First-principles data

We ran r2SCAN+rVV10 on the band of the Si-H stretch of SiH2 bonded to two Si (the higher in wavenumber of 2 such; one mode per cell) at the reacting site before the step Cl* + H* → HCl(g) (with one atom from each of two neighbouring top atoms that aren't dimerised (SiH-Cl and SiH-H); each site atom also has an outer H) on Si(001)-(2×1) surface terminated with hydrogen except at the reaction site (2.4 nm² cell) (remark: not checked against measurements; this method's intensities are noisy on Si and Ge, and weak ones by twofold or more) and found that its I<sub>IR</sub> per cell (E ⊥ surface) is 4.1 km/mol. We ran PBEsol on the band of the umbrella of SiH3 bonded to O (one mode per cell) at the reacting site before the step O-H* + O-SiH3* → (O)2SiH2* + H2 (earlier: SiH3(NiPr2) binds at O-H and loses NiPr2 as HNiPr2) on amorphous SiO2 with 4.1 OH per nm² (1.5 nm² cell) (remark: not checked against measurements; one small patch, and a learned potential made the glass) and found that its I<sub>IR</sub> per cell (E ⊥ surface) is 41 km/mol.